Relaxed structures from a DFT study of interstitial Be at the As core of the 90° Shockley partial in BAs (F-43m)

They can include metastable forms and reference structures, such as a clean host or a free molecule. Learned potentials proposed many of the starting structures, and made any amorphous part.

The defect in the dipole's cell (As288B288Be, charge -3, net moment 1 μB), relaxed in r2SCAN:
577
Lattice="16.5858 -16.6472 0.0114 18.557 16.6472 -0.0169 0 0 13.5337" pbc="T T T"
As 17.342 -14.21 0.029
B 19.25 -13.501 0.027
As 13.291 -11.448 0.016
As 19.156 -11.431 0.018
B 15.241 -10.742 0.018
B 21.069 -10.711 0.011
As 15.204 -8.659 0.014
As 21.033 -8.663 0.008
B 17.159 -7.97 0.014
As 17.173 -5.894 0.016
B 24.9 -5.319 0.003
B 7.257 -5.175 0.006
B 13.26 -5.176 0.009
B 19.131 -5.209 0.013
As 24.897 -3.305 -0.002
As 30.616 -3.175 0.006
As 7.19 -3.083 0.003
As 13.337 -3.09 0.012
As 19.206 -3.137 0.021
B 21.166 -2.461 0.016
B 3.218 -2.435 0.027
B 15.349 -2.417 0.016
As 21.328 -0.384 0.032
As 32.331 -0.375 0.015
As 15.567 -0.341 0.031
B 17.552 0.347 0.022
B 23.286 0.252 0.042
B 30.368 0.311 -0.002
As 17.788 2.42 0.016
As 6.497 2.487 0.007
As 12.062 2.555 0.024
B 19.78 3.108 0.017
B 13.997 3.182 0.01
As 14.074 5.234 0.003
As 19.89 5.184 0.009
B 16.017 5.908 0.005
B 21.876 5.86 0.009
B 27.851 5.857 -0.007
As 21.908 7.948 0.004
As 16.049 7.97 0.002
B 23.879 8.638 0.001
B 12.186 8.657 -0.006
B 17.992 8.661 0.002
As 12.17 10.702 -0.01
As 17.973 10.732 0.001
As 23.861 10.739 -0.001
B 14.089 11.41 -0.005
B 19.914 11.428 0.002
As 19.839 13.504 0.006
B 15.934 14.185 -0.002
As 3.005 -0.342 0.076
B 1.015 0.35 0.051
B 6.748 0.391 0.08
B 11.6 0.572 0.299
B 9.95 0.566 0.994
B 26.128 0.166 1.193
As 9.329 2.543 1.526
B 10.279 -5.129 1.648
As 10.301 -3.01 1.59
B 7.365 5.971 1.642
As 14.415 -14.217 1.716
B 16.341 -13.508 1.717
As 16.24 -11.434 1.71
As 22.044 -11.397 1.693
B 12.263 -10.759 1.705
B 18.174 -10.736 1.708
As 12.25 -8.664 1.697
As 18.135 -8.665 1.705
As 23.932 -8.644 1.676
B 8.293 -7.972 1.701
B 14.216 -7.96 1.707
B 20.074 -7.968 1.702
B 25.875 -7.989 1.69
As 25.865 -5.958 1.695
As 14.23 -5.872 1.708
As 20.087 -5.905 1.704
As 8.289 -5.847 1.693
B 16.209 -5.193 1.709
B 22.032 -5.23 1.696
B 27.778 -5.234 1.672
As 22.098 -3.167 1.705
As 27.737 -3.165 1.658
As 4.246 -3.11 1.719
As 16.287 -3.115 1.717
B 24.05 -2.53 1.702
B 29.644 -2.482 1.69
B 6.201 -2.369 1.73
B 12.382 -2.355 1.685
B 18.271 -2.43 1.716
As 24.232 -0.461 1.721
As 18.455 -0.355 1.73
As 29.477 -0.404 1.712
B 20.44 0.328 1.731
B 33.242 0.343 1.709
B 14.687 0.365 1.732
As 26.741 2.23 1.68
As 14.895 2.442 1.703
As 20.734 2.396 1.708
As 3.65 2.451 1.711
Be 28.905 2.975 1.691
B 16.857 3.126 1.706
B 22.782 3.051 1.707
B 5.524 3.194 1.69
B 11.178 3.31 1.683
As 22.862 5.143 1.697
As 16.962 5.199 1.697
As 28.839 5.174 1.689
As 11.204 5.315 1.687
B 24.87 5.795 1.689
B 13.139 5.946 1.689
B 18.927 5.887 1.698
As 24.884 7.928 1.687
As 13.153 7.985 1.685
As 18.964 7.964 1.694
B 15.085 8.67 1.689
B 20.926 8.654 1.694
As 15.062 10.728 1.688
As 20.91 10.739 1.694
B 16.989 11.424 1.69
B 22.865 11.448 1.692
As 16.914 13.492 1.691
B 18.83 14.198 1.694
As 18.625 16.291 1.705
As 12.724 -0.284 1.77
B 3.977 0.372 1.777
As 6.041 -0.269 1.872
B 27.525 0.083 1.975
As 9.845 -0.239 3.029
B 8.353 3.279 3.248
B 9.402 -2.301 3.291
As 8.333 5.302 3.31
As 17.342 -14.208 3.411
B 19.25 -13.495 3.41
As 13.292 -11.451 3.395
As 19.156 -11.428 3.4
B 15.242 -10.743 3.4
B 21.075 -10.72 3.392
As 9.274 -8.682 3.401
As 15.206 -8.661 3.396
As 21.039 -8.663 3.39
B 11.25 -7.956 3.384
B 17.161 -7.97 3.397
B 22.969 -7.974 3.375
As 17.178 -5.894 3.397
As 22.973 -5.932 3.387
As 11.255 -5.839 3.369
B 24.91 -5.285 3.387
B 13.248 -5.161 3.4
B 19.137 -5.204 3.397
B 7.308 -5.117 3.395
As 24.939 -3.254 3.402
As 30.612 -3.172 3.389
As 13.303 -3.065 3.411
As 19.221 -3.132 3.401
As 7.297 -2.979 3.392
B 26.848 -2.561 3.415
B 21.185 -2.451 3.401
B 3.199 -2.438 3.402
B 15.33 -2.409 3.412
As 21.389 -0.379 3.412
As 32.345 -0.374 3.409
As 2.976 -0.345 3.421
B 17.534 0.349 3.431
B 30.391 0.302 3.422
B 1 0.351 3.406
B 11.787 0.396 3.444
As 23.723 2.324 3.429
As 17.788 2.422 3.4
As 30.053 2.36 3.434
As 12.025 2.484 3.371
As 6.475 2.556 3.396
B 25.809 2.904 3.416
B 13.973 3.145 3.39
B 19.781 3.11 3.396
B 31.969 3.116 3.409
As 25.865 5.072 3.388
As 14.062 5.213 3.38
As 19.892 5.188 3.389
B 16.01 5.896 3.386
B 21.882 5.865 3.385
B 27.85 5.855 3.381
B 10.252 5.976 3.37
As 10.25 8 3.375
As 16.043 7.963 3.38
As 21.916 7.958 3.382
B 12.185 8.67 3.365
B 17.988 8.656 3.384
B 23.894 8.656 3.376
As 12.167 10.716 3.358
As 17.968 10.728 3.382
As 23.888 10.772 3.377
B 14.089 11.415 3.376
B 19.908 11.424 3.383
As 19.828 13.5 3.384
B 15.935 14.187 3.382
As 15.536 -0.334 3.452
B 23.386 0.264 3.456
As 26.681 -0.532 3.657
B 6.931 0.56 3.697
B 8.573 0.557 4.405
As 9.192 2.523 4.926
As 10.288 -3.009 5.042
B 7.372 5.956 5.027
As 14.434 -14.219 5.109
B 16.354 -13.51 5.111
As 16.242 -11.436 5.094
As 22.041 -11.391 5.091
B 12.288 -10.755 5.086
B 18.175 -10.736 5.093
As 12.254 -8.661 5.077
As 18.135 -8.666 5.089
As 23.935 -8.652 5.061
B 8.288 -7.966 5.086
B 14.221 -7.963 5.086
B 20.073 -7.971 5.084
B 25.871 -7.984 5.075
As 25.867 -5.955 5.08
As 14.235 -5.876 5.085
As 20.084 -5.91 5.087
As 8.286 -5.848 5.086
B 27.804 -5.301 5.078
B 16.214 -5.195 5.088
B 22.025 -5.234 5.081
B 10.271 -5.129 5.066
As 27.792 -3.274 5.073
As 22.088 -3.179 5.092
As 4.225 -3.129 5.084
As 16.298 -3.119 5.092
B 24.023 -2.546 5.097
B 29.657 -2.501 5.094
B 6.159 -2.373 5.082
B 18.283 -2.429 5.092
B 12.332 -2.349 5.123
As 18.484 -0.354 5.101
As 29.512 -0.417 5.112
B 20.461 0.334 5.096
B 33.264 0.341 5.101
B 3.854 0.367 5.126
As 27.016 2.315 5.103
As 14.88 2.441 5.093
As 20.724 2.405 5.091
As 3.645 2.457 5.092
B 16.853 3.122 5.089
B 22.743 3.074 5.088
B 28.995 3.07 5.102
B 5.527 3.212 5.092
B 11.129 3.182 5.057
As 11.176 5.242 5.056
As 16.96 5.198 5.08
As 22.851 5.158 5.078
As 28.889 5.16 5.069
B 24.856 5.824 5.063
B 13.119 5.911 5.065
B 18.927 5.884 5.08
As 24.877 7.942 5.066
As 13.142 7.964 5.058
As 18.963 7.96 5.076
B 20.924 8.648 5.075
B 15.08 8.654 5.068
As 15.063 10.713 5.064
As 20.905 10.731 5.073
B 16.99 11.42 5.073
B 22.858 11.435 5.069
As 16.919 13.491 5.074
B 18.838 14.197 5.079
As 18.654 16.291 5.095
As 24.279 -0.521 5.153
As 5.803 -0.29 5.174
As 12.491 -0.259 5.246
B 27.591 0.292 5.218
B 14.568 0.372 5.154
As 8.677 -0.268 6.407
As 11.268 -5.861 6.75
B 9.133 -2.331 6.665
As 26.751 -0.6 6.731
B 25.827 2.997 6.734
B 8.35 3.258 6.659
As 25.85 5.111 6.746
As 8.324 5.285 6.714
B 10.249 5.951 6.746
As 10.25 7.982 6.749
As 12.186 10.666 6.748
As 17.353 -14.209 6.8
B 19.257 -13.499 6.797
As 13.293 -11.452 6.782
As 19.159 -11.428 6.785
B 15.244 -10.743 6.786
B 21.072 -10.708 6.778
As 9.282 -8.691 6.776
As 15.204 -8.661 6.781
As 21.038 -8.657 6.775
B 11.255 -7.97 6.765
B 17.16 -7.968 6.781
B 22.969 -7.974 6.757
As 17.175 -5.892 6.782
As 22.973 -5.933 6.767
B 24.911 -5.294 6.778
B 7.255 -5.172 6.774
B 13.259 -5.178 6.776
B 19.136 -5.204 6.78
As 24.939 -3.266 6.779
As 30.637 -3.204 6.769
As 7.189 -3.081 6.77
As 13.336 -3.09 6.779
As 19.216 -3.13 6.786
B 26.859 -2.615 6.762
B 3.218 -2.436 6.793
B 15.348 -2.416 6.782
B 21.179 -2.446 6.782
As 21.364 -0.372 6.79
As 32.34 -0.374 6.797
As 3.007 -0.343 6.842
As 15.571 -0.341 6.799
B 1.019 0.349 6.818
B 17.56 0.347 6.79
B 23.329 0.281 6.79
B 30.382 0.296 6.799
B 6.747 0.391 6.846
As 23.72 2.344 6.76
As 17.789 2.421 6.784
As 30.005 2.363 6.792
As 6.498 2.486 6.773
As 12.062 2.555 6.789
B 19.78 3.108 6.783
B 31.951 3.115 6.782
B 13.996 3.183 6.774
As 14.073 5.235 6.765
As 19.889 5.185 6.775
B 27.848 5.828 6.756
B 16.017 5.909 6.768
B 21.876 5.861 6.773
As 21.906 7.949 6.769
As 16.048 7.971 6.764
B 12.194 8.634 6.753
B 23.877 8.64 6.762
B 17.992 8.66 6.766
As 17.973 10.731 6.765
As 23.859 10.74 6.762
B 14.101 11.388 6.756
B 19.914 11.427 6.767
As 19.839 13.503 6.771
B 15.942 14.183 6.767
B 11.6 0.571 7.065
B 9.949 0.566 7.76
As 9.328 2.541 8.292
As 23.931 -8.651 8.441
B 27.806 -5.337 8.449
B 10.278 -5.128 8.414
As 27.808 -3.321 8.432
As 10.301 -3.009 8.357
B 26.171 0.271 8.423
As 26.743 2.294 8.443
B 11.178 3.308 8.45
B 7.365 5.967 8.408
As 14.428 -14.221 8.482
B 16.351 -13.506 8.484
As 16.245 -11.433 8.476
As 22.045 -11.399 8.46
B 12.263 -10.792 8.471
B 18.178 -10.734 8.475
As 12.237 -8.68 8.463
As 18.138 -8.662 8.471
B 8.292 -7.971 8.467
B 14.211 -7.973 8.473
B 20.078 -7.964 8.468
B 25.872 -8.003 8.456
As 25.869 -5.976 8.459
As 14.225 -5.879 8.474
As 20.091 -5.9 8.47
As 8.289 -5.844 8.459
B 16.206 -5.197 8.475
B 22.039 -5.22 8.462
As 22.106 -3.153 8.468
As 4.245 -3.111 8.485
As 16.285 -3.116 8.481
B 29.696 -2.557 8.465
B 24.058 -2.494 8.465
B 6.2 -2.368 8.497
B 12.381 -2.355 8.451
B 18.27 -2.43 8.478
As 29.45 -0.519 8.484
As 18.465 -0.354 8.498
As 24.216 -0.411 8.491
As 12.724 -0.283 8.535
B 20.461 0.332 8.494
B 33.258 0.339 8.48
B 3.978 0.371 8.544
B 14.686 0.366 8.497
As 14.894 2.444 8.469
As 20.736 2.403 8.477
As 3.655 2.451 8.478
B 28.894 2.956 8.457
B 16.855 3.127 8.472
B 22.778 3.064 8.473
B 5.528 3.192 8.457
As 28.835 5.1 8.454
As 16.961 5.201 8.464
As 22.859 5.155 8.466
As 11.204 5.311 8.453
B 24.863 5.825 8.454
B 13.142 5.938 8.456
B 18.926 5.888 8.464
As 24.879 7.943 8.453
As 13.159 7.973 8.451
As 18.963 7.964 8.461
B 15.089 8.662 8.457
B 20.925 8.655 8.46
As 15.07 10.716 8.455
As 20.909 10.739 8.461
B 16.993 11.42 8.458
B 22.865 11.447 8.459
As 16.919 13.488 8.459
B 18.833 14.196 8.462
As 18.634 16.289 8.475
As 6.041 -0.269 8.639
As 9.845 -0.238 9.796
As 27.172 -0.61 9.894
B 8.353 3.277 10.016
B 11.251 -7.958 10.149
B 22.972 -7.974 10.14
As 22.977 -5.929 10.149
As 11.255 -5.839 10.134
B 24.918 -5.279 10.146
As 24.946 -3.236 10.147
B 26.881 -2.604 10.109
B 9.402 -2.3 10.057
B 30.38 0.281 10.148
As 30.005 2.36 10.126
As 12.025 2.484 10.139
B 31.951 3.114 10.143
As 8.333 5.298 10.077
B 27.849 5.832 10.15
B 10.252 5.968 10.137
As 10.252 7.99 10.142
B 12.194 8.64 10.142
B 23.892 8.66 10.147
As 12.185 10.671 10.136
As 23.887 10.774 10.146
As 17.352 -14.208 10.174
B 19.257 -13.495 10.175
As 13.293 -11.455 10.162
As 19.159 -11.428 10.166
B 15.244 -10.746 10.165
B 21.077 -10.72 10.158
As 9.281 -8.689 10.156
As 15.205 -8.665 10.163
As 21.041 -8.662 10.156
B 17.16 -7.972 10.162
As 17.175 -5.896 10.163
B 13.248 -5.162 10.166
B 19.134 -5.206 10.161
B 7.307 -5.113 10.16
As 30.634 -3.205 10.164
As 13.302 -3.066 10.177
As 19.212 -3.132 10.163
As 7.296 -2.977 10.158
B 21.175 -2.455 10.162
B 3.2 -2.44 10.171
B 15.329 -2.409 10.177
As 21.388 -0.38 10.196
As 32.345 -0.373 10.168
As 2.979 -0.346 10.19
As 15.535 -0.334 10.217
B 1.005 0.35 10.175
B 23.401 0.289 10.205
B 11.786 0.396 10.211
B 17.533 0.35 10.194
As 17.785 2.424 10.166
As 23.738 2.354 10.19
As 6.476 2.555 10.163
B 25.83 3.007 10.16
B 13.973 3.145 10.159
B 19.777 3.112 10.162
As 25.851 5.119 10.158
As 14.062 5.212 10.151
As 19.89 5.19 10.157
B 16.01 5.896 10.156
B 21.879 5.87 10.155
As 16.043 7.962 10.152
As 21.914 7.962 10.151
B 17.988 8.654 10.153
As 17.969 10.726 10.151
B 14.101 11.389 10.153
B 19.908 11.423 10.152
As 19.83 13.499 10.153
B 15.941 14.183 10.152
B 6.931 0.559 10.465
B 8.573 0.557 11.172
B 27.543 0.306 11.636
As 9.192 2.523 11.695
As 12.254 -8.66 11.843
As 23.934 -8.655 11.826
B 8.288 -7.965 11.846
B 20.068 -7.979 11.849
B 25.87 -7.988 11.837
As 25.866 -5.961 11.839
As 8.287 -5.848 11.845
B 22.012 -5.255 11.844
B 27.803 -5.31 11.83
B 10.272 -5.129 11.831
As 27.786 -3.285 11.805
As 22.05 -3.21 11.849
As 10.288 -3.009 11.808
B 23.975 -2.608 11.848
B 29.65 -2.503 11.842
B 6.159 -2.373 11.85
As 27.012 2.336 11.784
B 28.999 3.074 11.811
B 11.129 3.181 11.826
As 11.176 5.24 11.826
As 16.96 5.198 11.849
As 22.849 5.161 11.849
As 28.889 5.163 11.839
B 24.854 5.83 11.843
B 13.119 5.909 11.841
B 18.926 5.884 11.849
B 7.372 5.954 11.793
As 24.876 7.946 11.84
As 13.143 7.961 11.839
As 18.963 7.96 11.845
B 20.924 8.649 11.844
B 15.08 8.652 11.844
As 15.064 10.711 11.844
As 20.905 10.732 11.842
B 16.99 11.419 11.843
B 22.858 11.435 11.839
As 16.92 13.49 11.844
B 18.838 14.196 11.848
As 14.432 -14.219 11.858
B 16.352 -13.511 11.858
As 16.24 -11.437 11.86
As 22.04 -11.392 11.858
B 12.289 -10.754 11.851
B 18.173 -10.739 11.858
As 18.131 -8.67 11.855
B 14.22 -7.963 11.852
As 14.234 -5.877 11.851
As 20.074 -5.921 11.851
B 16.212 -5.197 11.854
As 4.226 -3.129 11.853
As 16.295 -3.12 11.858
B 18.279 -2.431 11.857
B 12.332 -2.349 11.89
As 24.156 -0.591 11.932
As 18.474 -0.355 11.866
As 29.494 -0.413 11.855
As 5.804 -0.29 11.942
B 20.448 0.334 11.867
B 33.26 0.341 11.864
B 3.855 0.366 11.894
B 14.566 0.372 11.921
As 14.879 2.441 11.861
As 20.719 2.406 11.854
As 3.646 2.456 11.859
B 16.852 3.122 11.856
B 22.74 3.076 11.853
B 5.527 3.211 11.859
As 18.652 16.291 11.861
As 12.49 -0.259 12.012
As 26.389 -0.603 12.951
As 8.678 -0.268 13.175
B 26.777 -2.579 13.42
B 9.134 -2.332 13.433
B 8.35 3.259 13.428
As 9.277 -8.68 13.532
B 11.256 -7.966 13.531
B 22.964 -7.982 13.523
As 11.269 -5.86 13.515
As 22.961 -5.946 13.533
As 23.709 2.321 13.513
As 30.047 2.368 13.488
B 25.819 2.924 13.47
B 31.967 3.118 13.517
As 25.863 5.085 13.515
As 8.324 5.287 13.481
B 10.249 5.956 13.514
As 10.248 7.989 13.517
